{"formula": "Mn2HgSn", "sg": "P4/mmm", "xc": "r2SCAN+rVV10", "V/N [A^3/atom]": 18.5}
{"formula": "Fr2RbScF6", "sg": "Fm-3m", "xc": "r²SCAN", "V/N [A^3/atom]": 21.1}
{"formula": "In1 O5 Ru1 Sr1", "sg": "Pna2_1", "xc": "r²SCAN", "V/N [A^3/atom]": 12.7}
{"formula": "Ir1 Se6 Sn1 Te1", "sg": "P-31m", "xc": "r2SCAN+rVV10", "V/N [A^3/atom]": 24.7}
{"formula": "Mn3 Se5 Si1", "sg": "P2_1", "xc": "r2SCAN+rVV10", "V/N [A^3/atom]": 22.5}
{"formula": "In1 N5 Si1 Zr2", "sg": "P2_1/m", "xc": "r²SCAN", "V/N [A^3/atom]": 12.5}
{"formula": "Fe3 Ge1 W2", "sg": "P6_3/mmc", "xc": "r2SCAN+rVV10", "V/N [A^3/atom]": 12.9}
{"formula": "Hf1 Sr2 Zn1", "sg": "I4/mmm", "xc": "r²SCAN", "V/N [A^3/atom]": 31.7}
{"formula": "Cu1 Hf1 Ni1 O4", "sg": "P1", "xc": "r2SCAN+U", "V/N [A^3/atom]": 11.0}
{"formula": "Ac1 Nb1 O4", "sg": "P2/c", "xc": "r²SCAN", "V/N [A^3/atom]": 14.8}
{"formula": "B16 Co7 Sc12", "sg": "P6/mmm", "xc": "r²SCAN", "V/N [A^3/atom]": 11.6}
{"formula": "Ni1 Sc4 Zn1", "sg": "F-43m", "xc": "r²SCAN", "V/N [A^3/atom]": 19.6}
{"formula": "Ba2 O5 Rh1", "sg": "Pnma", "xc": "r²SCAN", "V/N [A^3/atom]": 14.9}
{"formula": "LaMn2SnBi5", "sg": "P21/m", "xc": "r2SCAN+rVV10", "V/N [A^3/atom]": 28.9}
{"formula": "Ag2 Nb2 S5", "sg": "Pnma", "xc": "r2SCAN+rVV10", "V/N [A^3/atom]": 19.0}
{"formula": "Bi2 O4 V1", "sg": "C2/c", "xc": "r2SCAN+U+rVV10", "V/N [A^3/atom]": 16.6}